Simulation summary

orthorhombic HfVO4 in Cmmm, (010) surface, thickness t = 6.7 Å by DFT (PBE) → average nearest-neighbor distance ⟨d_NN⟩ 1.918 angstrom, film thickness (nucleus to nucleus) 5.908 angstrom, minimum nearest-neighbour distance 1.822 angstrom
orthorhombic WSiGe in Cmmm, (010) surface, thickness t = 11.9 Å by DFT-LDA → average nearest-neighbor distance ⟨d_NN⟩ 2.564 angstrom, film thickness (nucleus to nucleus) 11.13 angstrom, minimum nearest-neighbour distance 2.403 angstrom
rhombohedral BiAsSeTe2 in R3m, freestanding sheet, 1 monolayer by PBE+D3(BJ) → average nearest-neighbor distance ⟨d_NN⟩ 2.906 angstrom, distance between the outermost atomic planes 6.965 angstrom, lattice parameter along the a axis 4.087 angstrom
hexagonal close-packed nickel, (0001) surface, thickness t = 16.1 Å by DFT (PBEsol) → average nearest-neighbor distance ⟨d_NN⟩ 2.439 angstrom, film thickness (nucleus to nucleus) 14.01 angstrom, minimum nearest-neighbour distance 2.432 angstrom
MnP (manganese phosphide), film, in (100) orientation,, about 8 Å thick, with boron in place of the outermost phosphorus by DFT-LDA → average nearest-neighbor distance ⟨d_NN⟩ 2.114 angstrom, distance between the outermost atomic planes 5.938 angstrom, distance from a substituent to the closest unsubstituted atom of the slab 2.008 angstrom
cubic TiPtSi in F-43m, (110) surface, thickness t = 6.3 Å by DFT (PBE) → average nearest-neighbor distance ⟨d_NN⟩ 2.478 angstrom, film thickness (nucleus to nucleus) 4.229 angstrom, minimum nearest-neighbour distance 2.420 angstrom
rhombohedral Ti2Pt2GeSi in R3m, (11-20) surface, thickness t = 6.2 Å by DFT (PBEsol) → average nearest-neighbor distance ⟨d_NN⟩ 2.468 angstrom, film thickness (nucleus to nucleus) 4.390 angstrom, minimum nearest-neighbour distance 2.395 angstrom
rock-salt lead selenide, (001) surface, thickness t = 15.4 Å by r2SCAN meta-GGA → average nearest-neighbor distance ⟨d_NN⟩ 2.948 angstrom, film thickness (nucleus to nucleus) 12.18 angstrom, minimum nearest-neighbour distance 2.898 angstrom
InGaSe2 in P3m1, sheet, 2 layers by PBE+D3(BJ) → average nearest-neighbor distance ⟨d_NN⟩ 2.571 angstrom, distance between the outermost atomic planes 13.29 angstrom, mean interlayer d-spacing 8.167 angstrom
orthorhombic TiTaC in Imma, (110) surface, thickness t = 4.3 Å by DFT (PBEsol) → average nearest-neighbor distance ⟨d_NN⟩ 2.103 angstrom, film thickness (nucleus to nucleus) 2.486 angstrom, minimum nearest-neighbour distance 2.101 angstrom
orthorhombic SnSiO4 in Cmmm, (010) surface, thickness t = 13.0 Å by DFT (PBE) → average nearest-neighbor distance ⟨d_NN⟩ 1.862 angstrom, film thickness (nucleus to nucleus) 12.23 angstrom, minimum nearest-neighbour distance 1.758 angstrom
hexagonal MnCo in P-6m2, (11-20) surface, thickness t = 6.1 Å by DFT (PBEsol) (remark: doubtful) → average nearest-neighbor distance ⟨d_NN⟩ 2.371 angstrom, film thickness (nucleus to nucleus) 5.065 angstrom, minimum nearest-neighbour distance 2.348 angstrom